Calculated properties

According to r²SCAN+rVV10, Fr₂S₂SeV (space group C2/m) has a theoretical minimum vertical gap between the valence and conduction bands of 1.00 eV, a theoretical band gap in the presence of spin-orbit coupling of 0.95 eV and a theoretical minimum vertical band gap in the presence of SOC of 1.00 eV.
According to r²SCAN+rVV10, Bi2ZnO4 (space group C2/m) has an atomic volume of 14.8 Å³ per atom.
According to r²SCAN, YCo2Si4 (space group Pnma) has a NN Co–Si separation of 2.29 Å and a NN Y–Si separation of 2.77 Å.
According to r²SCAN, ivsite (HNa₃O₈S₂) has an effective electron mass in the a direction of 0.55 mₑ, an electron mass parallel to the b-axis of 0.57 mₑ and a me* (⊥ ab) of 0.59 mₑ.
At the r²SCAN+rVV10 level, AcS₄Tl₂Y (space group P2/m) shows an energy above the convex hull of 50 meV per atom, an atomisation energy per atom of 4.85 eV/atom, a calculated density of 6.25 g/cm3 and an energy of formation including the spin-orbit interaction of -1.663 eV/atom.
According to r²SCAN+rVV10, K2Sc2US6 (space group C2/m) has a total magnetic moment per atom of 0.00 μB per atom.
At the r²SCAN level, Sr4AgGa3 (space group Pmm2) shows an imaginary dielectric function ε2 (interband only) at 3 eV of 6.0 and an imaginary dielectric function ε2 (interband only) at 5 eV of 4.0.
At the r²SCAN level, antiperovskite Ca₃NSb shows a Bader volume averaged over Ca sites of 14.2 Å3, a Bader volume averaged over Sb sites of 51.4 Å3 and a Bader volume averaged over N sites of 19.9 Å3.
At the r²SCAN+rVV10 level, AsLa₃N (space group C2/m) (remark: metallic, and in good metals electrons carry most of the heat) shows a Pugh's ratio B/G of 2.04, a longitudinal sound velocity of 3.79 km/s, a vt of 2.06 km/s, a mean sound velocity vm of 2.30 km/s, a Debye temperature TD of 226 K and an amorphous limit of the lattice thermal conductivity of 0.48 W/m·K.
According to r²SCAN, Ru₇Si₆Zr₄ (space group Im3̄m) has an imaginary dielectric function ε2 (interband only) at 3 eV of 22 and an imaginary dielectric function ε2 (interband only) at 5 eV of 13.
At the r²SCAN+rVV10 shifted to the HSE06 gap level, C5H4N4O (space group P21/c) shows a refractive index in the long-wavelength limit of 1.87, an ε∞ of 3.48, a real refractive index (589 nm) of 1.93, a Δn(λ → ∞) of 0.473, a birefringence value (Δn) at λ = 589 nm of 0.541 and an Abbe value of 18.
At the r²SCAN+rVV10 level, Br₅Na₂Sn (space group Cmcm) shows a resistivity × MFP, worst axis of 775 ×10⁻¹⁶ Ω m².
According to r²SCAN shifted to the HSE06 gap, SrCu2F6 (space group C2/m) has a refractive index in the long-wavelength limit of 1.45, an ε∞ of 2.12, a real refractive index (589 nm) of 1.46, a Δn(λ → ∞) of 0.064, a birefringence value (Δn) at λ = 589 nm of 0.069 and an Abbe value of 76.
According to r²SCAN+rVV10, BaCuMgTe3 (space group Cmcm) has an atomic volume of 28.9 Å³ per atom.
At the r²SCAN level, CaHf₂O₆Sr (space group Pmc2₁) shows a NN Hf–O separation of 2.07 Å, a NN Ca–O separation of 2.36 Å and a NN Sr–O separation of 2.48 Å.
At the r²SCAN+rVV10 level, CsO₄PbTa (space group P2₁/m) shows a n(Ta 5d) per atom summed over filled states of 2.5, a VBM-referenced center of mass of the occupied Ta 5d partial DOS of -2.77 eV, a n(O 2p) per atom summed over filled states of 4.9 and a VBM-referenced center of mass of the occupied O 2p partial DOS of -1.80 eV.
At the r²SCAN level, La₅Ni₆ (space group Cmmm) shows a shortest Ni–Ni distance of 2.35 Å and a NN La–Ni separation of 2.83 Å.
At the r²SCAN level, FeRhPd6 (space group P4/mmm) shows a lightness (L*) of 87, an a* of -1, a colour coordinate b* of 2 and a colour coordinate C* (CIELAB) of 2.
According to r²SCAN+U, Br₆In₂NaU (space group R3) has an energy offset ΔE to the next same-spin valence band of 0.01 eV and an energy separation between the spin-up and spin-down valence-band maxima of 1.47 eV.
At the r²SCAN+rVV10 level, Ra₂Se₄U (space group Pbam) shows a NN U–Se separation of 2.77 Å and a NN Ra–Se separation of 3.29 Å.
At the r²SCAN level, PdInTeO6 (space group P42nm) shows an average partial charge on palladium by Bader partitioning of 1.38 e, an average partial charge on indium by Bader partitioning of 2.06 e, an average partial charge on tellurium by Bader partitioning of 3.38 e and an average partial charge on oxygen by Bader partitioning of -1.14 e.
According to r²SCAN, AgCaIn (space group P6̄2m) has a reflectivity for light of wavelength 450 nm of 55 %, a reflectivity for light of wavelength 550 nm of 67 %, a reflectivity for light of wavelength 633 nm of 72 % and a reflectivity for light of wavelength 650 nm of 71 %.
At the r²SCAN level, AuCa₈Ir₂ (space group Cm) shows a formation energy from the elements of -0.36 eV/atom.
According to HSE06, FeNiRuGe (space group F-43m) has a theoretical energy gap of 0.00 eV.
At the r²SCAN+rVV10 level, FeNbSe₂ (space group P2₁/c) shows a shortest Fe–Fe distance of 2.37 Å, a NN Fe–Se separation of 2.43 Å and a NN Nb–Se separation of 2.62 Å.
According to r²SCAN, EuMgO₆SrW (space group F4̄3m) has a magnitude of the O quadrupole coupling constant of 0.280 MHz and a maximum oxygen nuclear quadrupole resonance (NQR) frequency of 0.077 MHz.
At the r²SCAN level, Pd₁₂Sb₃Ti (space group P4/mmm) shows a real permittivity ε′ at 633 nm of -3.8 and an absorptive part ε2 of the complex permittivity for 633 nm light of 35.
According to r²SCAN, potassium nitrate-IV has a stiffness matrix element C11 of 32.9 GPa, a stiffness matrix element C12 of 11.0 GPa, a stiffness matrix element C13 of 14.2 GPa, a stiffness matrix element C22 of 54.8 GPa, a stiffness matrix element C23 of 12.8 GPa and a stiffness matrix element C33 of 42.6 GPa.
At the r²SCAN level, Ge₂NiTi (space group P4/nmm) shows a lightness (L*) of 80, an a* of -4, a colour coordinate b* of 3 and a colour coordinate C* (CIELAB) of 5.
At the r²SCAN+U level, ZnMnWO6 (space group P42nm) shows a largest on-site spin moment (sphere-integrated) of 2.59 Bohr magnetons and a stabilization energy of the best altermagnetic state over the best competing magnetic state of -13 meV per magnetic atom.
At the r²SCAN level, Y2Pd5Ge3 (space group Cmc21) shows an atomic volume of 17.6 Å³ per atom.
According to HSE06, Cs6Po2Se (space group Immm) has a theoretical minimum vertical gap between the valence and conduction bands of 2.34 eV, a theoretical band gap in the presence of spin-orbit coupling of 1.77 eV and a theoretical minimum vertical band gap in the presence of SOC of 1.85 eV.